DFT results

When gaseous Mo(CO)4(py) (name: tetracarbonyl(pyridine)molybdenum) is calculated with ωB97M-V//ωB97X-D3(BJ), the proportion of C 2p character in the extra electron's orbital in the optimised anion structure is 44 %, the proportion of Mo 4d character in the extra electron's orbital in the optimised anion structure is 22 %, the proportion of O 2p character in the extra electron's orbital in the optimised anion structure is 14 %, the proportion of Mo 5s character in the extra electron's orbital in the optimised anion structure is 5 %, the fraction of the relaxed anion's excess-electron orbital outside the occupied free-atom shells is 9 % and the excess-electron orbital RMS radius (optimised anion) is 2.4 Å.